Simulation summary

* Zr₂VFe₅B₂ (P4/mbm): DFT (r2SCAN) number of electrons in occupied 4d states per Zr atom 3.2, barycentre of the filled part of the Zr 4d band referenced to the Fermi energy -2.57 eV, number of electrons in occupied 3d states per V atom 3.8, barycentre of the filled part of the V 3d band referenced to the Fermi energy -2.07 eV, number of electrons in occupied 3d states per Fe atom 6.8, barycentre of the filled part of the Fe 3d band referenced to the Fermi energy -2.19 eV